CrThO4(IO3)2 (No. 19) by r2SCAN shifted to the HSE06 gap => refractive index at 589 nm for light polarized along a 2.09, refractive index n along [010] at λ = 589 nm 2.15, c-axis refractive index at 589 nm 2.23
ReP4 (No. 61) by r2SCAN shifted to the HSE06 gap => refractive index at 589 nm for light polarized along a 4.32, refractive index n along [010] at λ = 589 nm 4.86, c-axis refractive index at 589 nm 4.61
Bi4O5F2 (No. 2) by r2SCAN shifted to the HSE06 gap => principal refractive index at 589 nm (34° from a) 2.13, refractive index at 589 nm at 62° to the c axis 2.25, refractive index at 589 nm at 28° to the c axis 2.31
NaLiCuF4 (No. 74) by r2SCAN shifted to the HSE06 gap => refractive index at 589 nm for light polarized along a 1.40, refractive index n along [010] at λ = 589 nm 1.44, c-axis refractive index at 589 nm 1.45
KAlMo2O8 (No. 164) by r2SCAN shifted to the HSE06 gap => ordinary index no at 589 nm (E ⊥ c) 1.88, c-axis refractive index at 589 nm 1.92
Fr3LaNb2O8 (P-3m1) by r2SCAN shifted to the HSE06 gap => ordinary index no at 589 nm (E ⊥ c) 1.86, c-axis refractive index at 589 nm 1.88
LiMg4Os2H13 (P63/mmc) by r2SCAN shifted to the HSE06 gap => ordinary index no at 589 nm (E ⊥ c) 2.13, c-axis refractive index at 589 nm 2.08
BiCo2F9 (No. 5) by r2SCAN+U shifted to the HSE06 gap => principal refractive index at 589 nm (31° from a) 1.72, refractive index n along [010] at λ = 589 nm 1.75, refractive index at 589 nm at 32° to the c axis 1.83
Ca2Cu(Te2O4F2)(TeO3)2 (No. 2) by r2SCAN shifted to the HSE06 gap => refractive index at 589 nm in a direction 52° from the b axis 1.73, principal refractive index at 589 nm (48° from a) 1.85, refractive index at 589 nm in a direction 42° from the b axis 1.86
KCoAsO4 (R-3) by r2SCAN+U shifted to the HSE06 gap => ordinary index no at 589 nm (E ⊥ c) 1.74, c-axis refractive index at 589 nm 1.72
Pb2CdI6 (No. 162) by r2SCAN+rVV10 shifted to the HSE06 gap => ordinary index no at 589 nm (E ⊥ c) 2.59, c-axis refractive index at 589 nm 2.50
PbMgNiO4 (No. 74) by r2SCAN+U shifted to the HSE06 gap => refractive index at 589 nm for light polarized along a 2.06, refractive index n along [010] at λ = 589 nm 2.10, c-axis refractive index at 589 nm 2.17
Y6RhO12 (No. 148) by r2SCAN shifted to the HSE06 gap => ordinary index no at 589 nm (E ⊥ c) 2.90, c-axis refractive index at 589 nm 2.22
Y2GeAt2 (No. 166) by r2SCAN+rVV10 shifted to the HSE06 gap => ordinary index no at 589 nm (E ⊥ c) 2.60, c-axis refractive index at 589 nm 3.40
CaSnO3 (No. 74) by r2SCAN shifted to the HSE06 gap => refractive index at 589 nm for light polarized along a 1.94, refractive index n along [010] at λ = 589 nm 1.95, c-axis refractive index at 589 nm 1.96
TlY2PuO8 (No. 65) by r2SCAN shifted to the HSE06 gap => refractive index at 589 nm for light polarized along a 2.40, refractive index n along [010] at λ = 589 nm 2.22, c-axis refractive index at 589 nm 2.37
YOsH5 (No. 63) by r2SCAN shifted to the HSE06 gap => refractive index at 589 nm for light polarized along a 2.75, refractive index n along [010] at λ = 589 nm 2.75, c-axis refractive index at 589 nm 3.23
ScInSe2 (No. 160) by r2SCAN+rVV10 shifted to the HSE06 gap => ordinary index no at 589 nm (E ⊥ c) 3.73, c-axis refractive index at 589 nm 4.16
NaBa2TcN4 (Pmmn) by r2SCAN shifted to the HSE06 gap => refractive index at 589 nm for light polarized along a 2.46, refractive index n along [010] at λ = 589 nm 2.59, c-axis refractive index at 589 nm 2.48
Sr(SH)Br (No. 186) by r2SCAN+rVV10 shifted to the HSE06 gap => ordinary index no at 589 nm (E ⊥ c) 1.84, c-axis refractive index at 589 nm 1.81
AuScGeS3 (No. 63) by r2SCAN shifted to the HSE06 gap => refractive index at 589 nm for light polarized along a 4.35, refractive index n along [010] at λ = 589 nm 5.06, c-axis refractive index at 589 nm 4.32
Rb3TlNp3S8 (No. 166) by r2SCAN+rVV10 shifted to the HSE06 gap => ordinary index no at 589 nm (E ⊥ c) 2.65, c-axis refractive index at 589 nm 2.42
FrPaF6 (No. 148) by r2SCAN shifted to the HSE06 gap with spin–orbit coupling => ordinary index no at 589 nm (E ⊥ c) 1.52, c-axis refractive index at 589 nm 1.54
Rb3Nb(O2)4 (No. 121) by r2SCAN shifted to the HSE06 gap => ordinary index no at 589 nm (E ⊥ c) 1.69, c-axis refractive index at 589 nm 1.77